* Ge6Hf5Sc5 [Amm2, No. 38]: r2SCAN meta-GGA net magnetic moment 0.00 μB per atom
* N4ScTi4 [I4/m, No. 87], start: PBEsol: G₀W₀@PBEsol lifetime of electrons at 2 eV by G0W0 from PBEsol 4.6 fs, inelastic mean free path of electrons at 2 eV by G0W0 from PBEsol 0.82 nm, lifetime of holes at 2 eV by G0W0 from PBEsol 4.4 fs, inelastic mean free path of holes at 2 eV by G0W0 from PBEsol 1.2 nm, inelastic mean free path of electrons at 5 eV by G0W0 from PBEsol 0.3 nm
* double perovskite barium magnesium tungstate [Fm-3m, No. 225]: r²SCAN+rVV10 net magnetic moment 0.00 μB per atom
* hexagonal gadolinium indate: r2SCAN meta-GGA largest longitudinal piezoelectric strain coefficient 0.3 pC/N, largest longitudinal piezoelectric stress coefficient 0.01 C/m², largest transverse coefficient e31,f of a clamped film 0.06 C/m², hydrostatic piezoelectric coefficient 0.3 pC/N, least principal strain coefficient in a field along the polar axis -0.3 pC/N, largest piezoelectric shear coefficient 0.4 pC/N
* Al2B2Mn3 [Cmmm, No. 65]: r2SCAN meta-GGA net magnetic moment 0.00 μB per atom
* HfNi5 [F-43m, No. 216]: r2SCAN meta-GGA volume 12.0 Å³ per atom
* LiPF6·3H2O [P63mc, No. 186]: r²SCAN+rVV10 bulk modulus 24 GPa
* Al2Ni(100) [I4/mmm, No. 139], spin polarisation off: r2SCAN meta-GGA work function 4.60 eV
* γ-In2Se3 [P61]: r2SCAN meta-GGA lattice thermal conductivity along a at 300 K by the Boltzmann equation in r2SCAN 1.28 W/(m K), lattice thermal conductivity along b at 300 K by the Boltzmann equation in r2SCAN 1.28 W/(m K), lattice thermal conductivity along c at 300 K by the Boltzmann equation in r2SCAN 1.27 W/(m K), free path beyond which half of the heat is carried at 300 K by the Boltzmann equation in r2SCAN 76.0 nm, mean lattice thermal conductivity with one isotope of each element at 300 K by the Boltzmann equation in r2SCAN 1.29 W/(m K), share of the heat-carrying phonons' scattering that is by four-phonon collisions at 300 K by the Boltzmann equation in r2SCAN 9.0 % [experimental value: In2Se3 (α1, hexagonal): thermal conductivity = 1.05 W/(m K) (300 K, lattice part); In2Se3 (β, R-3m): thermal conductivity = 60 W/(m K) (in the basal plane, 35 nm thick layer, micro-Raman with FEA)]
* magnesium metagermanate ilmenite: optB86b-vdW net magnetic moment 0.00 μB per atom
* Ba2Mn2OP2 [P63/mmc, No. 194]: r²SCAN+rVV10 with the gap of HSE06, with independent particles film's extinction coefficient k at 365 nm 1.53, film's refractive index n at 365 nm 3.10
* CoGeMn [P63mc, No. 186]: r2SCAN meta-GGA shear modulus 61 GPa, Young's modulus 158 GPa
* BaInZn [C2/m, No. 12]: isotropic Eliashberg theory in r²SCAN superconducting temperature by isotropic Eliashberg theory 5.1 K
* Y2AuSn [Fm-3m]: r²SCAN+rVV10 calculated band gap 0.00 eV
* aluminum nitride(21-30): r2SCAN meta-GGA surface energy 2.53 J/m²
* potassium selenate [P21/c, No. 14]: r²SCAN+rVV10 net magnetic moment 0.00 μB per atom
* Ge2InY2 [P4/mbm, No. 127]: r2SCAN meta-GGA density 6.38 g/cm³, energy above competing phases -1 meV/atom, cohesive energy 4.49 eV/atom, states at Fermi level 0.45 per eV per atom
* AgAsCu2Te4(114) [I-4, No. 82]: r2SCAN meta-GGA (remark: perhaps lowered by a distortion) surface energy 0.27 J/m²
* ilmenite CdSnO3 [R-3], carriers: holes: a model fitted to full electron-phonon transport (PBEsol, on bands fitted to HSE06's) best power factor with holes, as a mean over directions, by a model fitted to full matrix elements 11 μW/(cm K²)
* rhombohedral C60 polymer (carbon) [R-3m, No. 166]: strained cells' levels (r²SCAN, without spin-orbit coupling) electrons' deformation potential 1.3 eV
* TlFeF6 [R-3]: r2SCAN meta-GGA largest atomic moment 4.02 μB, magnetisation 0.00 T, lead of parallel spins over the best other order -13 meV per magnetic atom
* AuO2Y [P63/mmc, No. 194]: HSE06 with spin-orbit coupling inversion energy by HSE06 (negative if inverted) 3.36 eV, band gap by HSE06 with spin-orbit coupling 3.36 eV, topological band gap by HSE06 0.00 eV
* CoCuSc2Sn2(001) [Pmc21, No. 26]: r²SCAN+rVV10 surface energy 1.61 J/m²
* Cr2O8SnTe [Cmmm, No. 65], temperature: 300: HSE06 hybrid DFT (remark: without scattering by spins) lattice thermal conductivity in its best direction at 300 K by the Boltzmann equation in HSE06 50.18 W/(m K), mean lattice thermal conductivity with one isotope of each element at 300 K by the Boltzmann equation in HSE06 39.04 W/(m K), lattice thermal conductivity along a at 300 K by the Boltzmann equation in HSE06 36.09 W/(m K), lattice thermal conductivity along b at 300 K by the Boltzmann equation in HSE06 26.38 W/(m K), lattice thermal conductivity along c at 300 K by the Boltzmann equation in HSE06 50.18 W/(m K)
* ordered Mg0.5Zn0.5O(103) [I-42d, No. 122]: r2SCAN meta-GGA surface energy 1.64 J/m²
* Ir2RuTe6 [C2/m, No. 12]: r2SCAN meta-GGA formation energy -0.35 eV per atom
* Cd2Dy [P6/mmm, No. 191]: r2SCAN meta-GGA (remark: 4f moments left out) net magnetic moment 0.00 μB per atom
* AsCuO4Pb [P-1, No. 2]: phonons at Γ and the response to a field (r²SCAN+U+rVV10) static permittivity, as AMSET was given it 12.7, polar phonon's effective energy 34 meV
* magnesium zirconate [R3c, No. 161]: Boltzmann equation in r²SCAN share of the lattice thermal conductivity that is tunnelling between modes at 300 K by the Boltzmann equation in r2SCAN 3.54 %, ratio of the lattice thermal conductivity in r2SCAN at 300 K in the best direction to that in the worst 1.1, lattice thermal conductivity in r2SCAN at 300 K in the worst direction 10.27 W/(m K), mean width of the phonons, as a share of their frequency, in r2SCAN at 300 K 1.5 %, mean lattice thermal conductivity at 300 K by the Boltzmann equation in r2SCAN 10.60 W/(m K)
* gray arsenic: r²SCAN+rVV10 formation energy 0.00 eV per atom [experimental value: As (yellow): formation enthalpy = 14.6 kJ/mol (relative to grey arsenic)]
* Zn2TiO4 [P4322]: r2SCAN meta-GGA density 5.33 g/cm³, energy above competing phases 12 meV/atom, cohesive energy 5.05 eV/atom [experimental value: Zn2TiO4 (spinel, Fd-3m): density = 5.12 g/cm³]
* LiY4Al3 [I4/mmm]: r2SCAN meta-GGA bulk modulus 58 GPa